Within LAK, HfNiGe (Pnma, No. 62) (relaxed using the r2SCAN functional, b the shortest axis and c the longest) is found to have a mean Fermi velocity of 3.20 ×10⁵ m/s.

LuOs2Si2 (I4/mmm, No. 139) (geometry optimized at the r²SCAN level) was studied in DFT (r2SCAN), where its mean Fermi velocity equals 5.45 ×10⁵ m/s.

Within DFT (r2SCAN), Zr3O (R32, No. 155) (geometry optimized at the r²SCAN level) is found to have a mean Fermi velocity of 2.53 ×10⁵ m/s.

Within LAK, Ir3Si (I4/mcm) (r2SCAN structure) is found to have a mean Fermi velocity of 2.70 ×10⁵ m/s.

YCoIn5 (P4/mmm, No. 123) (geometry optimized at the r²SCAN level) was studied in LAK, where its mean Fermi velocity equals 7.29 ×10⁵ m/s.

LaRhSi3 (I4mm, No. 107) (geometry optimized at the r²SCAN level) was studied in LAK, where its mean Fermi velocity equals 6.44 ×10⁵ m/s.

Within DFT (PBEsol), ZrReSi (P-62m, No. 189) (geometry optimized at the r²SCAN level) is found to have a mean Fermi velocity of 3.61 ×10⁵ m/s.

cesium graphite (P6/mmm, No. 191) (geometry optimized at the r²SCAN level) was studied in hybrid DFT (HSE06), where its mean Fermi velocity equals 7.74 ×10⁵ m/s.

Li2BaMg2Si2 (R-3m, No. 166) (geometry optimized at the r²SCAN level) was studied in DFT (PBEsol) (remark: it has a gap, or nearly one, in some functional, so may be no metal), where its mean Fermi velocity equals 3.87 ×10⁵ m/s.

Within hybrid DFT (HSE06), YPd (Cmcm, No. 63) (at the r2SCAN equilibrium geometry, lattice constants ordered a < c < b) is found to have a mean Fermi velocity of 6.62 ×10⁵ m/s.

YPtIn (P-62m) (r2SCAN structure) was studied in LAK, where its mean Fermi velocity equals 4.97 ×10⁵ m/s.

Within r²SCAN + spin-orbit coupling, ZrPtGa (P-62m, No. 189) (geometry optimized at the r²SCAN level) is found to have a mean Fermi velocity of 5.69 ×10⁵ m/s.

Within DFT (r2SCAN), rammelsbergite (nickel diarsenide) (Pnnm, No. 58) (r²SCAN geometry, c < a < b setting) is found to have a mean Fermi velocity of 5.65 ×10⁵ m/s.

Ir3Ge7 (Im-3m) (r2SCAN structure) was studied in LAK (remark: its Fermi surface is small, so slight doping could change this greatly), where its mean Fermi velocity equals 3.69 ×10⁵ m/s.

HfNiSi (Pnma) (r2SCAN structure, axes b < a < c) was studied in DFT (PBEsol), where its mean Fermi velocity equals 2.59 ×10⁵ m/s.